Calculations on Ag4ZnIn2 (001) (space group No. 12) (thickness t = 14.6 Å) with HSE (remark: doubtful: it includes the strain energy of another functional's geometry) yield a surface energy γ of 0.55 J m⁻².
Calculations on Ta3SiGe4 (space group P-43m) with DFT-LDA (remark: doubtful: it includes the strain energy of another functional's geometry) yield a ΔE_f of 0.93 eV atom⁻¹.
Calculations on a (100) film of HfAu4Ga (about 7 Å thick ({110} on the underlying tetragonal axes), with Ag for the outermost Au) with BEEF-vdW yield a work function Φ of 4.74 eV.
Calculations on Sc2VAsO8 (space group No. 119) with HSE yield a K_0 of 161 GPa.
With optB88-vdW, we obtain for CoNiCu (space group No. 99) (remark: doubtful: it includes the strain energy of another functional's geometry) a ΔE_f of 0.11 eV atom⁻¹.
With r²SCAN+D3(BJ), we obtain for Mg8Ga2SnPb (space group I4/mmm) a density of states within about 0.4 eV of the Fermi energy of 0.324 states/eV per atom and an excess enthalpy over a mechanical mixture of P4/mmm Mg4GaSn and P4/mmm Mg4GaPb of 0.168 meV per atom.
Calculations on TaIr3 (space group R-3m) with GGA-PBEsol (remark: without LO-TO splitting) yield a maximum zone-center phonon frequency (no LO-TO splitting) of 214 cm⁻¹.
Calculations on a neutral vacancy on the selenium sublattice (V(Se)) (site 2 of 4) in a sheet of InGa3Se4 (supercell size: 32 atoms) with HSE (remark: doubtful) yield an ionisation energy of 5.92 eV.
Calculations on RbSrSb (100) (space group No. 129) (thickness t = 14.0 Å) with GGA-PBEsol yield an ionisation energy of 3.25 eV.
Calculations on SrMgAgZn (11-20) (space group No. 160) (thickness t = 7.0 Å) with r²SCAN yield a work function Φ of 3.28 eV.
Calculations on Nb2Co (space group I4/mcm) with MS-B86bl yield a density of states within about 0.2 eV of the Fermi energy of 0.898 states/eV per atom.
With HSE, we obtain for the (10-10) surface of La6RuSn2 (space group P-62m) (7.3 Å film) (remark: doubtful: it includes the strain energy of another functional's geometry) a surface energy γ of 0.90 J m⁻².
With r²SCAN, we obtain for an aluminum atom occupying a mercury lattice site (Al(Hg)) (site 1 of 3) in Cd5Hg3Te8 (space group No. 8) (substituted fraction x = 1/6) a unit cell dimension a of 30.24 Å, a lattice constant b of 4.686 Å, a c of 8.000 Å, an average bond length at the dopant site (4 nearest neighbors) of 2.670 Å and a per-atom volume change ΔV/V_0 of -0.142 %.
With GGA-PBEsol, we obtain for B2 zirconium cobalt (110) (space group No. 221) (thickness t = 11.1 Å) (remark: not the ground state) a surface energy γ of 1.68 J m⁻².
With r²SCAN, we obtain for Cr2Pd5Pt (space group I4/mmm) (remark: not the ground state) a K_0 of 172 GPa.
With r²SCAN+SOC, we obtain for HfTaNb (100) (space group No. 107) (thickness t = 5.0 Å) a work function Φ of 3.53 eV.
Calculations on a neutral selenium antisite on the lead site (Se(Pb)) (site 1 of 4) in Pb8S4SeTe3 (space group No. 2) (32-atom supercell, referenced to the pure elements) with r²SCAN yield a formation energy E_f of 2.22 eV.
Calculations on La5Ag4Sn (110) (space group No. 123) (thickness t = 10.5 Å) with PET-OMat-S (machine-learned potential) yield a surface energy γ of 0.61 J m⁻².
With HSE, we obtain for Sr3ScTi2O9 (space group No. 164) a density of states within about 0.4 eV of the Fermi energy of 0.335 states/eV per atom.
With r²SCAN, we obtain for a neutral germanium antisite on the silicon site (Ge(Si)) (site 5 of 7) in GeSi7C7Sn (space group No. 8) (supercell size: 48 atoms) a density of states within about 0.4 eV of the Fermi energy of 0.074 states/eV per atom.
Calculations on a neutral vacancy on the chromium sublattice (V(Cr)) in LaZr2CrN4 (space group No. 11) (supercell size: 32 atoms) with r²SCAN yield an avg. 1NN radial relaxation around the defect (+ outward, − inward) of 0.144 Å and a largest host-atom relaxation distance of 0.308 Å.
Calculations on MgLaPd2Al (space group P4/nmm) with HISS yield a density of states within about 0.2 eV of the Fermi energy of 0.515 states/eV per atom.
Calculations on SrCuPtGe2 (space group No. 119) with GGA-PBEsol yield a ΔE_f of -0.58 eV atom⁻¹.
Calculations on Hf substituting for Nb in Ta4NbW5 (space group P4/mmm) (1 in 4) with r²SCAN+SOC yield a substitution energy of 0.66 eV.
With rVV10, we obtain for a freestanding sheet of BSe (boron monoselenide) (space group No. 42) (2-layer stack) an energy of cleavage of 0.36 J m⁻².
With GGA-PBEsol, we obtain for Na3Sr3As2Sb (space group No. 189) an average volume per atom of 27.9 A^3/atom.
Calculations on the (100) surface of Y3Cu2 (space group Cmmm) (8.9 Å film) with optB88-vdW yield a density of states within about 0.2 eV of the Fermi energy of 1.290 states/eV per atom.
Calculations on Ru substituting for Mg in MgC2 (space group P42/mnm) (25% Ru) with r²SCAN+SOC (remark: doubtful: the moment doesn't fit the electron count, so bands are partly filled on this k-mesh) yield a net spin magnetic moment per cell of 0.804 μ_B, a highest spin magnetic moment among all atomic sites of 0.777 μ_B and a highest atom-resolved orbital moment m_L in absolute value of 0.042 μ_B.
Calculations on a titanium atom occupying a niobium lattice site (Ti(Nb)) (next to 3 C) in Nb4Al2CN (space group No. 164) (substituted fraction x = 1/16) with GGA-PBEsol yield a density of states within about 0.4 eV of the Fermi energy of 0.393 states/eV per atom.
Calculations on the (100) surface of LaCuNiGe2 (space group I-4m2) (8.3 Å film) with GGA-PBEsol yield a work function Φ of 3.96 eV.
Calculations on TaSn2 (101) (space group No. 140) (thickness t = 6.5 Å) with HSE (remark: doubtful: the cells may differ in a second way, such as a distortion that only some of them made, so their differences needn't come from the stated change) yield a density of states within about 0.2 eV of the Fermi energy of 0.512 states/eV per atom.
Calculations on Ti2MoN3 (space group No. 123) with TM yield a density of states within about 0.4 eV of the Fermi energy of 0.721 states/eV per atom.